Calculated properties

monoclinic ZrO₂, Sr substituting for Zr (SrZr), spin magnetic moments of 1 and 0 μB in charge states -1 and -2, respectively by r²SCAN (remark: one charge is never the lowest (negative U); such energies were too low in their lab check) -> vertical transition energy for radiative electron capture, initial charge state -1 2.31 eV
Ge-O bond rupture in the SiGe-oxide model cluster Ge(OH)F₂-OSiH₃ by the F⁻ anion in aqueous media, extra explicit waters: 3, etchant: 1 M, mechanism: associative, path: alternative to the lowest found by r²SCAN-D4/SMD//B3LYP-D4 (remark: this method missed its lab check) -> Gibbs free energy of activation ΔG‡ at 25 °C for the greatest climb from the reactants or any previously reached minimum 29.4 kJ/mol
the aqueous cleavage of the Si-Si bond of SiH-Si at a corner of a ten-atom cage cut from silicon and capped with H, as on a (111) face (a cluster model of silicon) by OH⁻, 3 further explicit waters, etchant at 1 mol/L, associative path by ωB97M-V/SMD//B3LYP-D4 (remark: this method missed its lab check; no saddle was found, so a constrained structure stands in for it) -> electronic energy at the second saddle point (breaking Si···Si bond) with the separated reactants taken as zero -45.6 kJ/mol
beta-Si₃N₄ [P6₃/m], interstitial H adjacent to interstitial H (Hᵢ–Hᵢ), net magnetization 1 μB (q = -1), 0 μB (q = -2), metastable geometry for q = -2 by DD-r²SCAN (remark: one charge is never the lowest (negative U); the pair isn't bound at some charges) -> (−1/−2) charge transition level above the VBM 6.12 eV, (−1/−2) charge transition level below the CBM 0.83 eV
amorphous oxide of In and Zn in the atomic ratio 2:1, In atom (with a share of the trapped electrons; neighbours O at 2.11, 2.13 and 2.25 Å; nearest metal In at 2.80 Å; 1.73 Å from the defect) at an O vacancy (charge 0; the missing O was bonded to 3 In; nearest metals In at 1.7 Å, In at 2.3 Å, In at 2.5 Å, In at 3.0 Å and In at 3.2 Å) by r²SCAN ΔSCF (remark: not checked against measurements; a learned potential made the glass; the structure isn't a minimum in HSE06) -> ΔBE(In 3d) relative to the In mean in the defect-free film -0.01 eV
Mo [Im-3m], solute element Pb at the (110)-oriented free surface, stepped (5 4 -1) surface without reconstruction, 11.5 Å terraces, step edges parallel to [1-11] and decorated with Pb adatoms 8.1 Å apart by PBEsol -> z − z(unrelaxed step edge) 0.18 Å, lateral offset from the unrelaxed step edge toward the lower terrace 2.63 Å, nearest Pb–Mo separation 2.90 Å
AlN(10-10), with one OH on each top Al and one H on each top N, recoil ejection of Al from the surface, kick along the outward normal to the Al atom, which has 4 Al-N bonds to the surface and lies 3.09 Å below the highest atom, 0.93 nm² cell at 0 K by r²SCAN (remark: on a coarse k-mesh that may miss the band edges) -> computed electronic band gap of the surface slab before the recoil impulse 5.14 eV
amorphous oxide of In and Zn in the atomic ratio 1:1, Zn atom (with a share of the trapped electrons; neighbours O at 1.93, 2.03 and 2.15 Å; nearest metal In at 2.60 Å; 1.76 Å from the defect) at an O vacancy (charge 0; the missing O was bonded to 1 In and 2 Zn; nearest metals In at 1.2 Å, Zn at 1.8 Å, Zn at 1.8 Å, In at 3.4 Å and Zn at 3.5 Å) by r²SCAN ΔSCF (remark: not checked against measurements; a learned potential made the glass) -> ΔBE(Zn 2p) relative to the Zn mean in the defect-free film 0.29 eV
(0001)-oriented SiO₂ in the α-quartz phase with an uncovered, siloxane-bridged surface, reaction ZrCp(NMe2)3 → Zr(C5H5)(NMe2)2* + NMe2* (dissociative adsorption), simulation box cross-sectional area: 1.44 nm2 by RPBE//r²SCAN+rVV10 (remark: r2SCAN+rVV10 missed its lab check on barriers; another bond may react more easily; may be largely strain; the saddle may be that of another motion) -> backward barrier, taken as the largest minimum-to-saddle rise 0.12 eV
a-InGaZnO (In:Ga:Zn = 4:1:1), In atom (bonded to 7 O at 2.10 to 2.62 Å), quenched, defect-free, sample ID 6 by r²SCAN (remark: such values missed their lab check, which had only other elements; a learned potential made the glass) -> C_Q(¹¹⁵In) 183 MHz, η (EFG) 0.56
RuTi [Pm-3m], interstitial N, under 1 bar of N2, if no compound forms by RPBE on rescaled r²SCAN geometries (remark: not checked against measurements) -> log₁₀ solubility of N (N/host atomic ratio) at 100 °C -7.0, log₁₀ solubility of N (N/host atomic ratio) at 400 °C -5.8, log₁₀ solubility of N (N/host atomic ratio) at 800 °C -5.1
amorphous oxide of In and Zn in the atomic ratio 1:2, In atom (bonded to 5 O; 2.79 Å from the defect) at an O vacancy (charge +2; the missing O was bonded to 2 In and 2 Zn; nearest metals Zn at 2.2 Å, Zn at 2.7 Å, In at 2.8 Å, In at 3.0 Å and Zn at 3.1 Å) by HSE06 on r²SCAN geometries (remark: such values missed their lab check, which had only other elements; a learned potential made the glass) -> C_Q(¹¹⁵In) -135 MHz
OH-terminated amorphous InGaZnO₄ (6.9 OH nm⁻²), band of the O-H stretch of hydrogen-bonded OH bonded to Ga and Hf (one mode per cell) at the reacting site after the step O-HfCl3* + H2O → O-HfCl2(OH)* + HCl (earlier: HfCl4 binds at O-H and loses Cl as HCl), computational cell 1.2 nm² in area by PBEsol (remark: one small patch, and a learned potential made the glass; other bonds also changed, which the equation doesn't show; the product may have lower forms) -> bond length averaged over the stretching bonds 0.998 Å
amorphous Ga-Zn oxide (Ga:Zn = 1:1), Ga atom (bonded to 4 O; 1.63 Å from the defect) at an O vacancy (charge +2; the missing O was bonded to 2 Ga and 1 Zn; nearest metals Ga at 1.6 Å, Ga at 2.0 Å, Zn at 2.0 Å, Zn at 3.0 Å and Zn at 3.4 Å) by HSE06 on r²SCAN geometries (remark: such values missed their lab check; a learned potential made the glass; includes a lasting rearrangement of the glass) -> C_Q (e²qQ/h) of ⁷¹Ga 16.4 MHz
the reaction HCOOH* → HCO* + OH* on Ir(111) precovered with 2.9 CH2CHCH2 per nm², 1.03 nm² cell by RPBE//rev-vdW-DF2 (remark: not checked against measurements) -> ΔE of reaction with adsorbates at infinite separation 0.41 eV
aqueous [CoBr2(H2O)4], octahedral, quartet by B3LYP-D4/C-PCM with no outer waters -> highest harmonic frequency 3819 cm^-1